* gas-phase reaction [GaH3]2 → 2 GaH3: CCSD(T)//PBE0-D3(BJ) (remark: not checked against measurements) dissociation enthalpy ΔH at 298 K 107.3 kJ/mol
* H_O in low-density a-InGaZnO4 (5.24 g/cm³), charge +1, with H bonded to Ga at 1.70 Å, Ga at 1.78 Å, and 2.74 Å from the nearest O: r²SCAN (remark: a learned potential made the glass; this method's wavenumbers just missed their lab check) highest-frequency H vibrational mode (harmonic) 1559 cm^-1, Bader charge of H -0.47 e
* Zr4Al3 (#191), r2SCAN structure: r2SCAN + spin-orbit coupling + Boltzmann transport with a constant mean free path (remark: the same calculation in r2SCAN missed its lab check; may not be converged) Hall carrier density at 295 K from the absolute value of the average Hall coefficient 2.01 ×10²² cm⁻³, Hall mobility per nm of mean free path at 295 K 1.79 cm² V⁻¹ s⁻¹
* Sc in place of one Co atom 0.7 Å below the Si-terminated CoSi2(111) surface, Sc relaxes off the site: rev-vdW-DF2 (remark: metastable, as a structure with a displaced host atom lies lower) Sc height above the topmost atoms of the clean surface 0.15 Å, Sc displacement from the ideal lattice site 0.84 Å, Sc–Si nearest-neighbour distance 2.65 Å, Bader charge on Sc 1.36 e, maximal displacement magnitude among host atoms 0.64 Å
* methylated amorphous SiO2 with 2.8 Si-CH3/nm² and 1.4 OH/nm² (model of SiOCH), reaction O-H* + Si(nBu)(OH)3 → O-Si(nBu)(OH)2* + H2O (Si(nBu)(OH)3 = butyltrihydroxysilane), 1.45 nm² cell: ωB97M-V//r2SCAN+rVV10 (remark: r2SCAN+rVV10 missed its lab check on barriers; one patch of a glass that a learned potential made; the slab may have a lower form) activation barrier relative to the adsorbed state 1.42 eV, ΔE‡ relative to the separated reactants 0.25 eV
* V_N near the interfaces of Si3N4 on polar-terminated GaN, 4.0 Å into the amorphous Si3N4 from interface 2, the N face, (000-1), of GaN against Si3N4, at a site bonded to 3 Si, Fermi level at the VBM of GaN, against N2 molecules: HISS (remark: one site in one model; not converged with the cell's size; not checked against measurements) E_form(q = +3) -5.32 eV
* EtCOOH adsorbed on bare Co(0001), coverage 1.19 per nm², intact: rev-vdW-DF2 shortest O-Co bond length between adsorbate and surface 2.02 Å
* Ta2N (#162), W impurity, rich limits set by the pure elements or spontaneous vacancies, ignoring other compounds: r²SCAN (remark: not checked against measurements; a lower, disordered structure isn't counted; this route is in doubt) equilibrium interstitial diffusion activation energy Q in the Ta-rich limit, measured from its lowest-energy site 8.65 eV, equilibrium interstitial diffusion activation energy Q in the N-rich limit, measured from its lowest-energy site 10.20 eV
* ZrO2 (Pca2₁), (001) film at +1% biaxial strain, lowest unconstrained path found for polarization reversal in 32 formula units: r2SCAN+rVV10 V_TS per cation 34.34 Å^3, theoretical band-gap energy (at the transition state) 4.5 eV
* pair of neutral Cu and Xe atoms in vacuum, lowest electronic state found, relative to the separate atoms: scalar-relativistic Hartree-Fock (remark: not checked against measurements) two-body interaction energy at 0.3 Å separation 9476.0 eV, two-body interaction energy at 0.35 Å separation 6375.4 eV, two-body interaction energy at 0.4 Å separation 4489.5 eV, two-body interaction energy at 0.45 Å separation 3175.3 eV, two-body interaction energy at 0.5 Å separation 2267.0 eV, two-body interaction energy at 0.6 Å separation 1246.5 eV
* anatase modification of TiO2, (112) film at +3% biaxial strain, space group C2/c: DD-PBE0 on r2SCAN+rVV10 geometries (remark: not checked against measurements) theoretical band-gap energy 3.4 eV
* gas-phase reaction Al(N(CH3)2)(CH3)2 → AlH(CH3)2 + CH3NCH2: PBE0-D3(BJ) (remark: the same calculation in ωB97M-V missed its lab check) reaction enthalpy at 298 K 196.9 kJ/mol, reaction entropy change, ΔS_r, at 298 K and 1 bar 174 J/(mol K)
* a-InGaZnO (In:Ga:Zn = 1:3:2), O atom (bonded to 2 Ga and 1 Zn; 2.84 Å from the defect) at an O vacancy holding one H (charge +1; as H on metal; the missing O was bonded to 3 Ga; nearest metals Ga at 1.7 Å, Ga at 1.9 Å, Ga at 2.0 Å, Zn at 3.5 Å and Zn at 3.5 Å): HSE06 on r2SCAN geometries (remark: such values missed their lab check; a learned potential made the glass) ¹⁷O quadrupole coupling constant (C_Q) 5.52 MHz
* orthorhombic HfO2 (space group Pbca, antipolar), clamped to the polar phase's (111) plane at +3% biaxial strain, in its own lowest orientation: r2SCAN+rVV10 Q_Bader(Hf), mean 2.74 e, Q_Bader(O), mean -1.37 e
* dangling bond on a Si atom with two Si-Ge bonds and one Si-O bond near the interface of a HfO2/SiO2 gate stack on Si0.75Ge0.25(001) pseudomorphically strained to Si, 0.4 Å into the Si0.75Ge0.25 from interface 4, the lower (001) face of Si0.75Ge0.25 against SiO2, total charge 0, reaction: among the atoms of Si-Cl + H2O, a step that breaks Si-Cl and forms Si-O, Hf-Cl and Cl-H: r2SCAN+rVV10 (remark: one path at one site in one model; a more direct path may be much lower; not checked against measurements) transition-state energy relative to the isolated neutral passivated site and gas-phase H2O 0.29 eV
* clean Ge(001)-2×1, reaction SiH3Cl(g) → SiH2Cl* + H* (dissociative adsorption) at the two atoms of one dimer (bare Ge and bare Ge), 2.56 nm² cell: transition-state theory on RPBE//r2SCAN+rVV10 (remark: r2SCAN+rVV10 missed its lab check on barriers) log10 r (r in s⁻¹ per free site), from the gas phase at 1 Torr and 300 °C -4.1, log10 r (r in s⁻¹ per free site), from the gas phase at 1 Torr and 400 °C -3.2, log10 r (r in s⁻¹ per free site), from the gas phase at 1 Torr and 500 °C -2.5